Computed values

LAK on r2SCAN geometries predicts that cubic In₂O₃ (Ia-3) doped with 1.9×10²¹ cm⁻³ P (6.25% of the In sites) (periodic array of neutral dopants, site beside 6 O, at the undoped r2SCAN lattice, site symmetry 2, no spin-orbit coupling) (remark: the same calculation in HSE06 missed its lab check; the host is distorted throughout the cell) has an electron conductivity effective mass of 0.754 m_0 and an ωp (unscreened) of 2.64 eV.